H hopping along O-Si⁴⁺-O at a thick Si(001)/SiO2 interface, model D (around 16: Si-O-Si 131° and 139°) with charge +1 by PET-MAD (a learned potential) => formation energy relative to the atom in crystalline Si and a host with the same charge -0.368 eV, energy change in the hop 0.571 eV